Calculated properties

According to r²SCAN, Pd2Si2Zr (space group I4/mmm) has a smallest silicon–silicon separation d_min of 2.28 Å, a nearest-neighbour bond length d(Pd–Si) of 2.42 Å and a nearest-neighbour bond length d(Zr–Si) of 3.01 Å.

At the r²SCAN level, LaMg4Rh (space group Pmma) shows a nearest-neighbour bond length d(La–Rh) of 2.60 Å, a nearest-neighbour bond length d(Mg–Rh) of 2.70 Å and a smallest magnesium–magnesium separation d_min of 2.92 Å.

According to r2SCAN+rVV10, Br6CdKPu (space group P-31c) has a nearest-neighbour bond length d(Cd–Br) of 2.78 Å, a nearest-neighbour bond length d(Pu–Br) of 2.88 Å and a nearest-neighbour bond length d(K–Br) of 3.23 Å.

At the r2SCAN+rVV10 level, Br8Tl5Y (space group P1) shows a nearest-neighbour bond length d(Y–Br) of 2.82 Å and a nearest-neighbour bond length d(Tl–Br) of 3.11 Å.